Calculated properties

HSE06-D3(BJ)//r²SCAN+rVV10 with a CCSD(T) cluster correction gives the etch step (*O)SiF3 + COF2(g) → *OCOF + SiF4(g) (COF2 breaking the last Si-O back bond; once the site has reacted with 2 HF) on amorphous SiO2 with 4.1 OH per nm² (at the Si that starts bonded to F at 1.56, F at 1.57, F at 1.57 and O at 1.60 Å, whose 1.60 Å bond breaks, 1.45 nm² cell) (remark: not checked against measurements; a better way to the gas may need less; one patch of a glass that a learned potential made; one site of one small amorphous model; the surface is metastable, as it has a lower form) an E_des of the gaseous product of 0.29 eV.